First-principles data

Compound & Symmetry & Theory & Remark & Energy of mixing from Cu8In and Au8In in the I4/mmm structure [meV/atom] \\
\hline
InAu6Cu2 & Immm, no. 71 & r²SCAN & doubtful: the cell and its end members may not have kept one structure & -20.97 \\